Simulation summary

We ran r²SCAN on CoPt in P4/nmm (remark: metallic, and in good metals electrons carry most of the heat) and found that its bulk over shear modulus is 2.61, its longitudinal sound speed is 4.77 km/s, its transverse sound speed is 2.40 km/s, its mean sound speed is 2.69 km/s, its Debye temperature is 339 K and its minimum lattice thermal conductivity is 0.95 W/(m K).